First-principles data

formula  symmetry  case  method  remark  result
gas-phase reaction [Mg(iBu)2]2 → 2 Mg(iBu)2  -  -  a collision-limit estimate on ωB97M(2)//PBE0-D3(BJ)  not checked against measurements  log10 of an upper bound on the high-pressure rate constant in s⁻¹ (200 °C) 8.8; log10 of an upper bound on the high-pressure rate constant in s⁻¹ (300 °C) 10.7; log10 of an upper bound on the high-pressure rate constant in s⁻¹ (400 °C) 12.0
amorphous indium gallium zinc oxide with an atomic ratio of In:Ga:Zn = 1:3:2  -  O atom (bonded to 3 Ga at 1.86 to 1.93 Å), defect-free, quenched sample 4  HSE06 on r2SCAN geometries  such values missed their lab check; a learned potential made the glass  quadrupole coupling C_Q of ¹⁷O 6.07 MHz
porous organosilicate glass (SiCOH) with a CH3:Si ratio of 2:3 (Si₂₇C₁₈O₄₅H₅₄ model)  -  reaction Si-CH3 + NH3 → Si-NH2 + CH4 of one molecule with one Si-CH3 bond, at one 1.84 Å bond picked for a low transition state, with the attacked Si bonded to 3 O and 1 C, and the leaving C to 3 H and 1 Si at angles of 109°, 112° and 112° to the bond, before the molecule comes  r2SCAN+rVV10  the glass is a bond-switching model  Bader charge of the attacked Si 3.15 e; Bader charge of the leaving C -0.77 e
gas-phase EI fragmentation pathway HfCl₃(NCO) + e⁻ → [HfCl₃]⁺ + NCO + 2e⁻  -  -  PBE0-D3(BJ)//ωB97X-D3(BJ)  not checked against measurements  thermochemical threshold energy at 0 K 13.15 eV
Si(110), with one H on each top Si atom  -  reaction Si-H* + MoO2Cl2 → Si-Cl* + MoHO2Cl, 1.25 nm² cell, gas at 10 Pa  transition-state theory on optB88-vdW//r2SCAN+rVV10  r2SCAN+rVV10 missed its lab check on sticking probabilities; with estimated vibrations  log10 of the rate constant of the reaction from the adsorbed state in s⁻¹ (250 °C) -0.8
amorphous SiO₂ with 4.1×10¹⁴ OH/cm²  -  Si2H6 adsorbed, 1.45 nm² cell  r2SCAN+rVV10  one patch of a glass that a learned potential made; the slab has a lower form  change in the cell's dipole moment on adsorption (positive if its positive end points outward) 0.01 e Å; zero-point correction to the adsorption energy 0.03 eV; harmonic entropy of adsorption (250 °C, 1 bar) -136 J/(mol K)
SiMe3(NMe2) adsorbed on hydroxylated α-Al2O3(0001), with 15.3 bridging OH per nm²  -  coverage 0.73 per nm², intact  r2SCAN+rVV10  -  net Bader charge on the adsorbate 0.03 e; vacuum level shift on adsorption -0.13 eV
AlHCl on the mixed aluminum/scandium-terminated Al₃Sc (111) surface  -  -  r2SCAN+rVV10//rev-vdW-DF2  the same calculation in rev-vdW-DF2 missed its lab check  formation energy (against Al(s) and HCl(g)) -1.99 eV
gas-phase ligand exchange Ir(MeCp)(chd) + Al(CH3)3 → Ir(CH3)(chd) + Al(MeCp)(CH3)2  -  chd: 1,3-cyclohexadiene  PBE0-D3(BJ)//ωB97X-D3(BJ)  not checked against measurements  reaction enthalpy at 298 K 175.3 kJ/mol
elementary step Al(CH₃)* → Al* + CH₃* on the (110) surface of molybdenum  -  -  RPBE//rev-vdW-DF2  this method puts whole depositions too far uphill  reaction energy (each species adsorbed separately) 0.33 eV
disilicon dinitride oxide  Cmc2₁  iron-for-silicon substitution (FeSi), charge 0, spin 2, about C1 symmetry, nucleus: Si with 1 O at 1.62 Å and 3 N at 1.70 to 1.73 Å, 3.11 Å from the atom with the most spin  PBEsol on HSE06 geometries  the isotropic part lacks core polarization  isotropic ²⁹Si hyperfine coupling a -6.00 MHz; axial ²⁹Si hyperfine coupling b (A∥ = a + 2b) -0.75 MHz
bare TiN(100)  -  reaction Ru(chd)(CO)3 → Ru(chd)(CO)2* + CO* (Ru(chd)(CO)3 = tricarbonyl(1,3-cyclohexadiene)ruthenium) at a full inhibitor layer of acetic acid (bound by AcOH → C2H3O2* + ½ H2; 5.6 per nm²), less one molecule per cell,, 1.78 nm² cell, gas at 10 Pa  transition-state theory on optB88-vdW//r2SCAN+rVV10  not checked against measurements; from a constrained structure, not a true saddle; with estimated vibrations  Arrhenius activation energy of the reaction from the adsorbed state (250 °C) 1.52 eV; log10 of the rate constant of the reaction from the adsorbed state in s⁻¹ (250 °C) -1.6; log10 of the forward rate per site in s⁻¹, ignoring the reverse reaction (250 °C) -3.6
gas-phase dissociative electron attachment e⁻ + MoCp2H → MoCpH + Cp⁻  -  -  B2GP-PLYP-D3(BJ)//ωB97X-D3(BJ)  not checked against measurements; a ground state's spin is unsure  thermochemical threshold energy at 0 K 3.40 eV
reaction of RhF₆ with HI to form RhF₅I and HF in the gas phase  -  -  transition-state theory with Eckart tunneling on ωB97M-V//ωB97X-D3(BJ)  this method missed its lab check on rates; in ωB97M-V at 300 °C it's limited by collisions, so only an upper bound; needs a change of spin, so may be far slower; overstated, as the saddle lies below the reactants; a path in another spin may be far faster  log10 of the rate constant in cm³ molecule⁻¹ s⁻¹ (100 °C, quartet path, high-pressure limit) -9.6; log10 of the rate constant in cm³ molecule⁻¹ s⁻¹ (200 °C, quartet path, high-pressure limit) -9.6; log10 of the rate constant in cm³ molecule⁻¹ s⁻¹ (300 °C, quartet path, high-pressure limit) -9.5; log10 of the rate constant in cm³ molecule⁻¹ s⁻¹ (400 °C, quartet path, high-pressure limit) -9.5
P21/c monoclinic HfO₂ with 12.5% Gd and 6.25% Ce cation-site substitution and 3.12% compensating O-site vacancies  -  stress-free, one quasi-random Hf26Gd4Ce2O62 cell  r2SCAN  not checked against measurements  mean optical permittivity 4.56
BPSG oxide with atomic ratios B/Si = 3/14 and P/Si = 2/14 (simulation cell Si₂₈B₆P₄O₇₅)  -  reaction P-O + H2O → P-OH + H-O of one molecule with one P-O bond, mean over 3 typical bonds  r2SCAN on r2SCAN+rVV10 geometries  the same calculation in r2SCAN+rVV10 missed its lab check on reaction energies; the glass is a bond-switching model  reaction energy (from the free gas and the empty glass, negative if favourable) -0.31 eV
protolytic equilibrium [VOF₃(H₂O)₂] ⇌ [VOF₃(OH)(H₂O)]⁻ + H⁺ in aqueous medium  -  -  ωB97M-V/C-PCM//B3LYP-D4 with no outer waters and a literature proton hydration energy  the same calculation in ωB97M-V/SMD missed its lab check  pKa at 25 °C -1.4
L10 CuAu  P4/mmm  r2SCAN structure  PBEsol  the lattice has imaginary phonons at 295 K in one or more functionals  ballistic conductance per area (across the (001) plane) 0.879 ×10¹⁵ S/m²; ballistic conductance per area (across the (100) plane) 0.983 ×10¹⁵ S/m²; ballistic conductance per area (across the (110) plane) 0.927 ×10¹⁵ S/m²; ballistic conductance per area (across the (101) plane) 0.904 ×10¹⁵ S/m²; ballistic conductance per area (across the (111) plane) 0.950 ×10¹⁵ S/m²
gas-phase reaction WEtCl5 → WCl5 + Et  -  -  a collision-limit estimate on ωB97M(2)//PBE0-D3(BJ)  not checked against measurements; spin-orbit coupling is treated only roughly  log10 of an upper bound on the high-pressure rate constant in s⁻¹ (200 °C) 8.4; log10 of an upper bound on the high-pressure rate constant in s⁻¹ (300 °C) 10.3; log10 of an upper bound on the high-pressure rate constant in s⁻¹ (400 °C) 11.5
InGaZnO4 (R3m) with Sn on 25% of the Ga sites (3.1×10²¹ cm⁻³)  -  crystal with Ga and Zn in separate layers, periodic array of neutral dopants, at the undoped r2SCAN lattice  r2SCAN  not checked against measurements  mean linear lattice strain if the cell were freed 1.233 %; lattice strain along c if the cell were freed 0.790 %; lattice strain perpendicular to c if the cell were freed 1.454 %; linear lattice strain per dopant density 4.02 Å³; theoretical change in the band gap from the dopants' lattice strain alone -0.131 eV
perovskite CaTiO3  -  (110) film clamped to the lattice of SrRuO3, space group Pna21, pseudocubic axes a ≤ b  r2SCAN+rVV10  this method missed its lab check; the cell is polar, so this may be a frozen ferroelectric's response; r2SCAN+rVV10 missed a lab check of how strain shifts anatase's soft mode  soft-mode frequency along a 104 cm-1; soft-mode frequency along b 104 cm-1; soft-mode frequency along c 93 cm-1; soft-mode share of the ionic permittivity along a 0.53; soft-mode share of the ionic permittivity along b 0.53; soft-mode share of the ionic permittivity along c 0.15
methyl-terminated OSG (SiCOH) with Me/Si ≈ 0.33 (Si₃₀C₁₀O₅₅H₃₀ cell)  -  one HCl molecule  rev-vdW-DF2 on r2SCAN+rVV10 geometries  not checked against measurements; the glass is a bond-switching model; in some cells one of the path's saddles is unconfirmed, so the barrier may be too low, or the top is approximate, as no saddle converged, or what the saddle joins is unconfirmed, or a lower path may be missing  barrier to permeation (highest point of the easiest path through the glass, relative to the free gas, median over 5 cells) 0.40 eV; barrier to diffusion (highest point of the easiest path through the glass, relative to the lowest site, median over 5 cells) 0.82 eV
cleavage of SiFN(CH₃)₂* into N(CH₃)₂* and SiF* on IrSi(011) terminated by Si (axis convention b < a < c)  -  -  RPBE//rev-vdW-DF2  -  activation barrier from the adsorbed reactant 0.65 eV
the gas-phase dissociation HfCl4(C2H4)⁺ (in loosely held pieces) → HfCl4⁺ + C2H4  -  -  ωB97M-V//ωB97X-D3(BJ)  not checked against measurements; DFT may falsely share the charge between the ion's pieces  dissociation energy at 0 K 1.85 eV